| Compound | Space group | Case | Functional | Remark | Result | lab value |
|---|---|---|---|---|---|---|
| Pd4S | P-421c | - | r2SCAN+SOC | - | DOS within ~0.4 eV of EF 0.552 states/eV per atom | - |
| ordered InTe₀.₅Se₀.₅ | C2/m, monoclinic | - | r2SCAN+D3(BJ) | - | computed direct band gap 0.979 eV | - |
| TiGeSi | Fdd2, orthorhombic | (0 1 0) surface plane, film 8.6 angstroms in thickness | PBEsol | - | DOS within ~0.2 eV of EF 0.897 states/eV per atom | - |
| SnTi₂N₃Br | P4/mmm, tetragonal | - | PBEsol | - | lattice constant a 3.057 Å; unit-cell edge length c 9.690 Å; ρ_calc 6.167 g/cm³; average nearest-neighbor distance 2.208 Å; closest atom–atom distance 2.162 Å | - |
| ReMo₃S₈ | Imm2, orthorhombic | neutral antisite Re on the Mo sublattice (site 1 of 2), 24-site supercell | optB88-vdW | doubtful | DOS within ~0.4 eV of EF 0.370 states/eV per atom | - |
| ordered Al₁.₅Ga₀.₅O₃ | R3, rhombohedral | Sn at the Al position (site 3 of 3), 1/12 substitution | PBEsol | - | lattice constant a 4.904 Å; unit-cell edge length c 13.18 Å; average nearest-neighbor distance at the 6-coordinate dopant site 2.170 Å; ΔV_atom/V_atom 3.462 % | - |
| InN (indium(III) nitride) | F-43m, cubic | Fe at the In position, 1/16 substitution | PBEsol | - | net magnetic moment of the simulation cell (spin only) 4.926 μB; largest on-site spin moment 3.366 μB | - |
| Ge (germanium) | P-3m1, trigonal | substitutional P atom, 1/36 substitution | PET-OMAD-S (machine-learned potential) | - | ΔE_sub 0.31 eV | - |
| laitakarite (Bi₄Se₃) | R-3m, rhombohedral | - | LDA | - | computed E_gap (HOMO-LUMO) 0.026 eV | - |
| MnSeO₃ (manganese(II) selenite) | Pnma, orthorhombic | (1 0 0) surface plane, film 12.0 angstroms in thickness | PBEsol | not the ground state | CBM depth below vacuum 4.47 eV | - |
| L12 Rh₃Hf | - | (1 1 1) surface plane, film 9.1 angstroms in thickness | optB88-vdW | doubtful: it includes the strain energy of another functional's geometry | E_surf 2.32 J/m² | - |
| GaAlO₃ | R3c, rhombohedral | - | SevenNet-l3i5+D3(BJ) (machine-learned potential) | - | E_form -2.50 eV/atom | - |
| Sn₂Pb₃Se₃S₂ | Cm, monoclinic | - | r2SCAN | - | harmonic mean of the directional hole effective masses 0.124 m_0; mixing energy relative to Pb₃Sn₂S₅ and Pb₃Sn₂Se₅ in the C2/m structure 0.820 meV per atom | - |
| GaAl₂P₂As | Imm2, orthorhombic | (0 1 0) surface plane, film 5.9 angstroms in thickness | PBE | doubtful: it includes the strain energy of another functional's geometry | E_surf 0.96 J/m² | - |
| Ti₃LiS₆ | P-3m1, trigonal | Se at the S position (site 2 of 3), 1/18 substitution | GFN1-xTB (tight binding) | - | DOS within ~0.4 eV of EF 0.796 states/eV per atom | - |
| Nb2CS2 | R-3m | - | optB88-vdW | - | DOS within ~0.2 eV of EF 0.325 states/eV per atom | - |
| ordered In₀.₅Ga₀.₅P | P3m1, trigonal | (11-20) surface plane, film 4.0 angstroms in thickness | HSE06@PBE | - | computed E_gap 2.60 eV | bulk In0.5Ga0.5P (phase not stated): band gap = 1.8 eV |
| SrCl₂ (strontium dichloride) | Pnnm, orthorhombic | (1 0 0) surface plane, film 16.5 angstroms in thickness | PBEsol | - | E_vac − E_VBM 7.53 eV | - |
| cristobalite-type boron arsenate | - | neutral antisite B on the As sublattice, 30-atom cell, μi = μi(pure element) | r2SCAN | - | formation enthalpy 0.91 eV | - |
| SiGe3C2O4 | C2 | - | optB88-vdW | - | CBM effective mass 0.37 m_0 | - |
| NbTaLi₂O₆ | R3, rhombohedral | - | GW (G0W0 from PBE) | - | computed E_gap 5.04 eV | - |
| TiSi2-type titanium digermanide | - | - | LDA | doubtful: it includes the strain energy of another functional's geometry | E_form -0.51 eV/atom | - |
| MnCo₃ | Pm-3m, cubic | (1 1 1) surface plane, film 5.9 angstroms in thickness | PBEsol | doubtful | average nearest-neighbor distance 2.372 Å; film thickness (nucleus to nucleus) 3.878 Å; closest atom–atom distance 2.362 Å | - |
| AlIn₂ScO₆ | R3, rhombohedral | neutral antisite Sc on the In sublattice (site 1 of 2), 40-site supercell | LAK | - | computed widest band gap in the vicinity of the Fermi level 3.990 eV; computed E_gap (HOMO-LUMO) 3.990 eV | - |